Simulation summary

According to HISS + one-dimensional multiphonon theory with HSE06 coupling, Os on Ti's site in tetragonal SrTiO3 [I4/mcm] (net spin 2 μB at charge +2 and 3 μB at charge +1) (remark: depends on the cell's size; may include a distortion of the host itself; other routes probably dominate; such values missed their lab check badly, and real capture can be far faster) has a direct multiphonon-emission cross section for conduction-band electron capture at room temperature, q = +2 of 1.8e-20 cm².
At the r2SCAN+rVV10 on rescaled r2SCAN geometries level, Iᵢ in OsAl [Pm3̄m, No. 221] (energetically most favorable site, I from gaseous I2 dislodges Al and takes its place, 8 Os and 7 Al around I, host Al moved off regular sites) (remark: not checked against measurements; the lowest interstitial has a host atom off its site, which may take a high barrier to reach; the small cell strains the interstitial, raising its energy) shows a solution energy without ZPE correction of 10.19 eV and a ZPE-corrected solution energy (ZPE from r2SCAN) of 10.22 eV.
At the DFT (r2SCAN) level, Ir_{Hf} in polar orthorhombic hafnium dioxide [Pca2₁, No. 29] shows a r_min(Ir–O), charge state q = -5 of 2.06 Å and an Ir displacement from the ideal lattice site, charge state -5 of 1.28 Å.
At the HISS level, F on N's site with added H near the interface of Si3N4 on the polar faces of GaN (1.2 Å into the GaN from its (0001) gallium-face interface with Si₃N₄ (interface 1)) (remark: one site in one model; its depth differs with its charge; the same calculation in HSE06 missed its lab check) shows an E(+3/+1) − E_V, with E_V of GaN of 2.49 eV.
According to DFT (r2SCAN), an In atom (bonded to 5 O at 2.07 to 2.20 Å) (the lower in coupling of 2 such) in non-crystalline In₂O₃ (pristine, quenched model 6) (remark: such values missed their lab check, which had only other elements; a learned potential made the glass) has a quadrupole coupling constant C_Q of ¹¹⁵In of -222 MHz and an electric-field-gradient (EFG) asymmetry η of 0.83.
At the optB88-vdW//rev-vdW-DF2 level, SiBr3N(CH3)2 adsorbed on Si/Ti-terminated C54-TiSi2(131) (axes a < b < c) (remark: the same calculation in rev-vdW-DF2 missed its lab check on binding energies; some starts fell apart, so it may be short-lived) shows a harmonic-oscillator adsorption free energy at 10 Pa, 200 °C of -0.09 eV, a harmonic-oscillator adsorption free energy at 10 Pa, 300 °C of 0.19 eV and a harmonic-oscillator adsorption free energy at 10 Pa, 400 °C of 0.47 eV.
At the HSE06 (relaxed in HSE06) + transition-state theory with r2SCAN prefactors level, hydrogen interstitial in low-density a-InGaZnO₄ with a density of 5.53 g cm⁻³ (per-site values, averaged) (remark: a learned potential made the glass; not checked against measurements) shows a log10 k_hop(100 °C) in s⁻¹, minimum-E_a H⁺ transfer to a neighbouring O, defect charge +1 of 4.4 and a log10 k_hop(250 °C) in s⁻¹, minimum-E_a H⁺ transfer to a neighbouring O, defect charge +1 of 6.8.
At the DFT (r2SCAN) level, ruthenium monosilicide [Pm3̄m, No. 221] (relaxed [111] tensile loading at a fixed hydrostatic pressure of 8 GPa, with the pressurized crystal as the stress and strain reference) (remark: past the first instability in r2SCAN) shows a transverse strain ε_⊥ orthogonal to [11̄0] and the load under an applied tensile strain of 10% of -2.9 %, a transverse strain ε_⊥ orthogonal to [11̄0] and the load under an applied tensile strain of 12.5% of -3.5 %, a transverse strain ε_⊥ orthogonal to [11̄0] and the load under an applied tensile strain of 15% of -4.0 %, a transverse strain ε_⊥ orthogonal to [11̄0] and the load under an applied tensile strain of 17.5% of -4.6 %, a transverse strain ε_⊥ orthogonal to [11̄0] and the load under an applied tensile strain of 20% of -5.2 % and a transverse strain ε_⊥ orthogonal to [11̄0] and the load under an applied tensile strain of 22.5% of -5.8 %.
At the transition-state theory on PBEsol level, a single Mo adatom on Al(111) with Sn in a quarter of its top layer (remark: not checked against measurements; a lower route may have been missed; the adatom is metastable, as it's lower once it enters or rearranges the surface; the adatom is partly embedded, or the surface buckles under it; the added element's arrangement is assumed; the prefactor is assumed, and may be tenfold off) shows a surface exchange rate per path for the adatom at 25 °C of 7.8e+06 s⁻¹, a surface exchange rate per path for the adatom at 100 °C of 1.5e+08 s⁻¹, a surface exchange rate per path for the adatom at 250 °C of 4.7e+09 s⁻¹ and a surface exchange rate per path for the adatom at 400 °C of 3.4e+10 s⁻¹.
At the B2GP-PLYP-D3(BJ)//ωB97X-D3(BJ) level, the gas-phase ion-pair formation e⁻ + GaCl(NMe2) → GaCl⁻ + NMe2⁺ (rearranged) + e⁻ (remark: not checked against measurements) shows a thermochemical threshold at 0 K of 6.48 eV.
At the RPBE//r2SCAN+rVV10 level, the reaction O(surface) + 1/2 S2(g) → S(surface) + 1/2 O2(g) on initially bare MgO(100) after substitution of 5.7 O/nm² by S (lateral cell area of 1.41 nm²) (remark: not checked against measurements; a rebuilt layer, which a real surface needn't reach) shows a coverage-averaged reaction energy, 0 → this coverage of 2.22 eV.
According to rev-vdW-DF2, adsorbed CHCHCHCHCO on Pt(111) has a total net Bader charge summed over the adsorbate atoms of -0.09 e, a work-function difference between the surface with and without the adsorbate, one adsorbate per 1.29 nm² of -0.50 eV and a highest unscaled harmonic adsorbate frequency ω_max of 2985 cm-1.